Calculated properties

DFT (PBEsol) predicts that the (10-10) surface of Li2BaMg2Si2 (R-3m) (3.9 Å film) has an average nearest-neighbor distance of 2.615 Å, a vertical distance between the film's topmost and bottommost nuclei of 5.140 Å and a minimum interatomic distance of 2.340 Å.

DFT (PBEsol) gives the intermetallic GdPt$_2$In(10$\bar{1}$0) surface (P6$_3$/mmc) (3.9-Å-thick slab) an average nearest-neighbor distance of 2.649 Å, a vertical distance between the film's topmost and bottommost nuclei of 2.414 Å and a minimum interatomic distance of 2.619 Å.